Relaxed structures from a DFT study of an O vacancy near the interface of Al2O3 on Ga-terminated GaAs(001)

They can include metastable forms and reference structures, such as a clean host or a free molecule. Learned potentials proposed many of the starting structures, and made any amorphous part.

A periodic cell (Al112As96Ga112H4O189, charge +2), relaxed in HSE06:
513
Lattice="11.3358 11.3358 0 -11.3358 11.3358 0 -0.0466 0.1965 31.2178" pbc="T T T"
Ga 8.536 8.612 -0.002
O 1.906 4.218 0.165
Ga -2.681 8.697 0.153
Ga -8.747 8.809 0.191
Ga 2.6 8.821 0.201
Ga 0.13 11.231 0.27
Ga -3.18 14.024 0.275
Ga 8.191 14.118 0.277
Ga 0.096 22.529 0.3
Ga 5.237 11.86 0.443
Ga 0.338 16.61 0.422
Ga 5.766 16.825 0.389
Ga -6.099 11.808 0.493
Ga -5.635 16.791 0.462
Ga 2.82 14.319 0.832
Ga 2.847 2.92 0.949
As -1.507 4.311 1.4
As 1.269 7.162 1.457
As 7.032 7.24 1.484
As -4.286 7.27 1.483
As -1.505 15.462 1.538
As 9.843 9.921 1.633
As 1.366 18.492 1.599
As -7.264 10.053 1.698
As -1.436 10.051 1.726
As 4.103 10.087 1.67
As 1.327 12.737 1.831
As 6.953 12.804 1.845
As 1.303 1.338 1.857
As -4.389 12.767 1.895
As 4.299 15.763 1.974
As 4.322 4.375 2.077
Ga -2.88 5.743 2.928
Ga -2.862 17.09 2.94
Ga -0.131 2.954 3.002
Ga -0.03 8.532 3.049
Ga -5.737 8.611 3.006
Ga 5.59 8.624 3.003
Ga 2.652 5.849 3.065
Ga 8.437 11.322 3.122
Ga -0.087 19.841 3.077
Ga -2.886 11.347 3.203
Ga 2.782 11.397 3.242
Ga -0.126 14.183 3.151
Ga 2.747 17.201 3.189
Ga -8.586 11.367 3.274
Ga 5.672 14.274 3.326
Ga -5.631 14.253 3.394
As -1.486 7.126 4.441
As 1.303 4.338 4.463
As -4.226 4.423 4.548
As -7.124 7.246 4.535
As 4.151 7.231 4.455
As -4.343 9.942 4.54
As 1.331 9.953 4.547
As 6.996 9.951 4.52
As 9.82 12.853 4.463
As 1.328 15.663 4.503
As -1.493 18.438 4.481
As -7.155 12.812 4.636
As -1.514 12.814 4.594
As 4.19 12.836 4.622
As -4.188 15.756 4.573
As 1.301 21.257 4.56
Ga -2.881 2.923 5.949
Ga -0.087 5.741 5.921
Ga -5.719 5.785 5.943
Ga 5.584 5.8 5.893
Ga -2.892 8.52 5.925
Ga 8.425 8.533 5.928
Ga 11.239 11.425 5.908
Ga 2.722 2.942 5.951
Ga 2.778 8.594 5.967
Ga -5.722 11.389 6.005
Ga -0.064 11.384 5.969
Ga 5.62 11.4 5.988
Ga -2.869 14.279 6.013
Ga 2.742 14.267 5.983
Ga -0.071 17.064 5.953
Ga 2.762 19.924 5.994
As 4.184 4.362 7.319
As 1.342 7.161 7.344
As -1.491 9.966 7.348
As 9.841 9.99 7.321
As 4.192 15.694 7.347
As 1.321 1.489 7.35
As -1.477 4.327 7.367
As -4.316 7.162 7.388
As 6.995 7.162 7.367
As -7.16 9.996 7.402
As 4.185 9.999 7.388
As -4.312 12.848 7.378
As 1.338 12.819 7.381
As 7.032 12.851 7.364
As -1.461 15.673 7.411
As 1.342 18.492 7.37
Ga -0.084 2.902 8.787
Ga -2.906 5.725 8.798
Ga 2.777 5.766 8.763
Ga -5.734 8.585 8.81
Ga -0.062 8.58 8.793
Ga 5.6 8.589 8.806
Ga -8.586 11.422 8.797
Ga -2.882 11.411 8.768
Ga 2.768 11.41 8.811
Ga 8.451 11.412 8.762
Ga -0.071 14.233 8.814
Ga -5.756 14.272 8.775
Ga 5.594 14.263 8.784
Ga -2.921 17.078 8.797
Ga 2.78 17.097 8.784
Ga -0.073 19.936 8.782
As 1.358 4.331 10.145
As -1.499 7.167 10.191
As 4.168 7.186 10.211
As -4.3 10.018 10.181
As 1.353 9.993 10.236
As 7.039 10.016 10.18
As -7.156 12.84 10.188
As -1.49 12.809 10.22
As 4.191 12.834 10.2
As 9.846 12.81 10.211
As -4.335 15.665 10.22
As 1.361 15.669 10.165
As 7.006 15.66 10.228
As -1.507 18.52 10.184
As 4.169 18.523 10.22
As 1.346 21.336 10.23
Ga 2.737 2.915 11.579
Ga -0.044 5.752 11.559
Ga 5.599 5.789 11.628
Ga -2.91 8.598 11.616
Ga 8.426 8.602 11.623
Ga -5.711 11.426 11.599
Ga 5.633 11.418 11.608
Ga -2.942 14.201 11.638
Ga 2.743 14.249 11.587
Ga 8.397 14.191 11.639
Ga -0.052 17.101 11.556
Ga 5.598 17.121 11.631
Ga 2.768 8.582 11.691
Ga -0.056 11.425 11.663
Ga 11.277 11.427 11.662
Ga 2.762 19.925 11.687
As -1.45 4.305 12.931
As -1.455 15.653 12.932
As 4.136 4.347 12.958
As -7.093 10.035 13.043
As 4.249 10.027 13.049
As 4.132 15.686 12.965
As 1.367 1.53 13.059
As 1.322 7.118 13.056
As -4.363 7.254 13.051
As 6.977 7.251 13.058
As -1.47 9.972 13.053
As 9.869 9.972 13.061
As -4.356 12.799 13.107
As 6.986 12.792 13.115
As 1.364 12.868 13.062
As 1.317 18.462 13.056
Ga -2.86 5.758 14.248
Ga -2.855 17.099 14.268
Ga -0.072 2.976 14.448
Ga -8.461 11.493 14.448
Ga 2.872 11.49 14.441
Ga -5.861 14.287 14.413
Ga -0.075 14.324 14.448
Ga 5.473 14.284 14.408
Ga 2.77 5.698 14.459
Ga -0.04 8.582 14.494
Ga -2.911 11.318 14.494
Ga 8.428 11.31 14.506
Ga 2.763 17.042 14.464
Ga -0.037 19.919 14.509
Ga -5.797 8.619 14.598
Ga 5.545 8.613 14.607
As -4.367 4.449 15.584
As -4.359 15.779 15.599
As -1.511 7.048 15.825
As -9.765 9.958 15.793
As 1.569 9.95 15.776
As -1.482 12.832 15.804
As 9.861 12.822 15.812
As 4.002 7.194 15.903
As -1.496 18.382 15.853
As 3.992 18.546 15.9
As 1.347 4.31 15.958
As -7.232 12.987 15.999
As 4.102 12.982 15.99
As 1.339 15.656 15.972
As 7.088 9.947 16.098
As -4.257 9.962 16.085
Ga -3.122 14.234 16.917
Ga 8.206 14.232 16.888
Ga -11.126 11.518 16.992
Ga 0.211 11.527 16.962
Ga -5.726 5.837 17.054
Ga 5.62 5.829 17.07
Ga -5.524 11.744 17.229
Ga 5.809 11.736 17.215
Ga 0.15 5.983 17.318
Ga -3.139 8.034 17.344
Ga 0.161 17.322 17.365
Ga -3.118 19.361 17.379
Ga 2.366 2.722 17.608
Ga 2.37 14.059 17.599
Ga 2.64 8.567 17.675
Ga 2.638 19.926 17.692
O 0.891 7.682 17.899
O -4.352 13.126 17.918
O 6.978 13.123 17.888
O -4.683 7.179 17.959
O 6.678 7.157 17.981
O 0.909 19.018 17.951
H -6.31 16.104 18.087
H 5.014 16.118 18.072
O -10.056 12.571 18.195
O 1.282 12.572 18.169
O -0.18 10.421 18.434
O -2.644 3.7 18.453
O -2.625 15.031 18.485
O -0.168 21.737 18.457
O 4.317 8.378 18.641
O -7.036 8.396 18.665
O -6.538 11.223 18.697
O 4.79 11.215 18.68
Al -0.235 8.711 18.804
O -0.09 5.088 18.919
O -1.916 8.03 18.86
O -1.901 19.352 18.906
Al -0.22 20.037 18.868
O 2.817 3.887 19
O 2.815 15.223 18.995
O -0.09 16.451 18.982
O -9.025 9.989 19.23
O 2.313 9.972 19.179
Al -5.525 7.633 19.549
Al 1.121 11.285 19.522
Al -3.79 13.786 19.524
Al 7.536 13.785 19.492
Al 5.831 7.62 19.558
Al -10.217 11.3 19.56
Al -1.319 3.89 19.67
Al -1.312 15.225 19.714
Al 4.009 9.75 19.754
Al -7.325 9.761 19.794
Al 1.375 4.763 20.11
Al -6.117 12.125 20.105
Al 5.206 12.114 20.092
O -4.939 15.129 20.116
O 6.378 15.131 20.078
Al -6.95 15.389 20.072
Al 4.377 15.38 20.062
Al 1.383 16.088 20.152
O -2.211 2.326 20.308
O 0.329 3.183 20.348
O 4.945 6.075 20.261
O 1.876 6.608 20.27
O -4.412 12.096 20.343
O 6.916 12.089 20.306
O 4.915 17.427 20.254
O -3.994 6.926 20.396
O 6.081 9.305 20.436
O -2.214 13.666 20.354
O 0.337 14.522 20.361
O 1.841 17.938 20.35
O -3.968 18.244 20.433
O -5.276 9.315 20.468
Al -2.459 7.709 20.573
O -0.019 8.613 20.582
Al -2.425 19.012 20.628
O -6.978 13.571 20.678
O 4.353 13.561 20.666
O -0.055 19.915 20.663
Al -4.105 5.215 20.791
O -0.447 11.306 20.795
O 10.903 11.281 20.784
Al -4.085 16.537 20.844
O -2.294 4.932 20.85
O -2.27 16.259 20.918
Al 3.461 6.704 21.021
O -9.48 12.239 21.008
O 1.858 12.202 20.95
Al 3.45 18.064 21.044
O 3.817 8.453 21.14
O -2.606 9.385 21.117
O -7.529 8.472 21.177
O 8.729 9.343 21.189
Al -4.01 10.516 21.224
Al 7.332 10.507 21.185
O -7.056 11.026 21.185
O 4.271 11.007 21.164
O 3.071 15.994 21.249
O 3.083 4.675 21.254
Al 9.756 12.484 21.334
Al 0.576 7.088 21.4
Al -1.608 12.479 21.385
Al 0.554 18.39 21.497
O 0.312 5.309 21.648
Al -0.936 9.81 21.579
Al 0.891 13.505 21.633
Al -0.949 21.166 21.631
Al 0.91 2.237 21.663
Al -7.94 12.531 21.807
Al 3.373 12.532 21.797
O 0.323 16.601 21.785
O -1.445 7.155 22.036
O -1.419 18.434 22.147
Al -6.321 9.287 22.241
Al 5.003 9.299 22.194
O 8.574 11.599 22.188
O -2.77 11.591 22.258
Al -1.341 5.289 22.374
O -4.567 5.227 22.512
Al -1.348 16.572 22.478
O -0.552 1.851 22.617
O -0.563 13.21 22.638
O -4.532 16.56 22.576
O 2.226 13.998 22.742
O 2.171 2.783 22.806
O 6.445 10.36 22.811
O 3.545 6.553 22.903
O -4.871 10.349 22.864
O 3.527 17.902 22.919
Al 2.983 4.519 23.008
O 1.058 7.689 23.012
O -5.295 7.899 23.027
O 6.035 7.899 23.001
Al 2.97 15.829 22.992
O 1.039 18.999 23.122
O 6.699 13.465 23.228
O -2.297 3.88 23.298
Al -5.942 6.213 23.278
Al 5.399 6.212 23.272
O -0.601 9.659 23.319
O -4.64 13.47 23.288
O -7.324 12.19 23.439
O 4.004 12.166 23.427
O -2.306 15.21 23.385
O -0.591 21.114 23.372
Al 7.255 15.156 23.483
O -7.611 9.394 23.631
O 3.738 9.383 23.582
Al -4.091 15.148 23.568
O -6.688 15.71 23.562
O 4.623 15.725 23.554
Al 7.667 11.767 23.704
Al -0.686 7.644 23.809
Al 2.648 7.915 23.792
Al -3.665 11.732 23.778
Al -0.682 18.912 23.889
Al 2.667 19.233 23.863
Al -1.471 2.49 23.982
O -0.713 5.851 24.018
Al 7.112 8.951 23.994
Al -4.206 8.916 24.069
Al -1.45 13.83 24.056
O 1.519 11.935 24.172
Al 5.351 12.945 24.213
O -0.731 17.122 24.247
O -9.779 12.079 24.264
Al -6 12.973 24.262
Al 0.403 10.607 24.447
Al -8.223 10.911 24.446
Al 3.109 10.86 24.418
O 1.956 15.74 24.438
Al 0.437 22.093 24.449
O 8.232 10.26 24.469
Al 1.608 13.77 24.505
Al 1.562 2.624 24.595
O 2.067 4.465 24.563
O -3.099 10.238 24.591
O -2.52 19.238 24.588
O -2.563 7.853 24.672
O 8.76 12.788 24.817
O -0.161 3.12 24.943
O -2.574 12.794 24.886
O -6.048 6.309 25.033
O 5.315 6.273 25.032
O 1.79 9.654 25.007
O -9.563 9.751 25.036
O -0.068 14.355 24.964
O 6.82 15.578 25.126
Al 0.366 16.099 25.149
O -4.91 11.886 25.235
O 6.442 11.86 25.18
O -4.538 15.502 25.247
Al -6.376 15.797 25.332
Al 5.015 15.796 25.307
Al -1.784 20.895 25.316
Al -0.481 4.832 25.388
O 4.708 13.985 25.438
O 2.34 7.174 25.479
Al -1.854 9.409 25.485
O -6.695 13.998 25.483
O -0.311 8.181 25.567
O -5.229 8.998 25.612
O 6.169 8.95 25.59
O 2.332 18.572 25.625
O -0.335 19.627 25.564
O -0.703 10.789 25.793
O 10.64 10.928 25.775
O -7.336 11.414 25.935
O 4.033 11.363 25.889
Al 2.238 5.466 26.05
Al 1.344 8.447 26.231
O 2.097 13.533 26.249
O -1.956 5.159 26.327
Al 5.91 7.313 26.263
Al -5.474 7.362 26.279
Al 5.69 10.53 26.337
Al -2.4 18.728 26.343
Al 1.303 19.897 26.253
O 2.027 2.344 26.366
Al -5.683 10.559 26.374
Al -3.556 12.542 26.426
Al 7.782 12.553 26.383
Al -2.368 7.134 26.48
Al 3.768 13.039 26.522
O 3.782 4.882 26.615
Al -7.649 13.079 26.584
O 3.896 16.156 26.624
O -3.853 17.768 26.616
Al -3.74 4.618 26.688
O 0.607 5.237 26.727
Al 2.429 17.073 26.686
O -3.999 6.545 26.78
O 0.831 16.426 26.781
O 8.801 9.113 26.932
Al -3.93 15.884 26.879
O 7.914 14.174 27.022
O -2.445 8.943 27.088
O -3.335 14.188 27.147
Al -0.755 11.066 27.525
Al 10.552 11.224 27.5
O 4.753 7.247 27.588
O -6.698 7.265 27.557
O -4.661 11.545 27.622
O 6.685 11.543 27.577
Al 0.91 13.572 27.618
O 2.127 9.002 27.74
O -1.368 18.404 27.702
Al 0.872 2.38 27.758
O 4.871 9.844 27.816
O -2.257 11.973 27.776
O 9.073 12.11 27.773
O 6.101 15.907 27.813
O 2.07 20.411 27.783
O -6.51 9.872 27.854
O -5.38 15.887 27.897
O -0.667 3.201 27.983
O -1.402 6.937 27.982
O 0.782 11.83 27.951
O -10.619 11.968 28.028
O -0.597 14.248 28.049
Al -0.961 5.199 28.093
O 4.388 13.024 28.144
Al 4.415 5.583 28.242
O -7.009 13.033 28.204
Al 4.568 16.899 28.211
Al -2.33 2.708 28.408
Al 3.793 8.537 28.361
Al -7.593 8.569 28.378
Al -2.168 13.746 28.41
O -0.383 21.131 28.433
O -0.308 9.691 28.504
O 2.729 17.037 28.544
Al -1.841 20.126 28.588
Al 4.843 11.328 28.723
O -2.9 16.269 28.734
O -2.714 4.548 28.767
Al -1.673 8.559 28.751
Al -6.534 11.347 28.774
O 2.812 5.612 28.85
Al 1.468 10.343 28.884
Al -9.939 10.407 28.907
O 1.958 14.265 28.892
O 1.889 2.921 29.092
Al -1.574 17.422 29.099
Al -3.683 11.426 29.223
Al 7.667 11.569 29.184
Al -4.397 4.849 29.321
O -8.333 11.323 29.31
O 3.052 11.326 29.252
Al 1.508 16.002 29.291
Al 3.154 13.092 29.423
Al -4.544 16.221 29.414
Al -8.218 13.09 29.525
O 0.045 5.351 29.594
O 8.375 9.954 29.636
Al 1.697 4.676 29.718
O -2.934 9.84 29.708
O -0.059 16.806 29.738
O 5.478 17.202 29.775
O 5.435 5.917 29.863
O -3.036 13.172 29.872
O 8.272 13.251 29.862
O 3.571 8.525 30.04
O 5.994 11.521 30.046
O -2.032 18.938 30.005
O -7.798 8.422 30.054
O -5.349 11.46 30.083
H -0.551 12.26 30.331
H -0.583 0.898 30.368
O -1.566 7.735 30.459
O 1.213 10.151 30.671
O 1.154 21.421 30.668
O -7.392 13.331 31.038
O 3.901 13.393 30.967
O -4.402 15.575 31.014
O 6.943 15.632 30.975
Ga -0.493 6.283 31.14
O 1.775 15.764 31.053
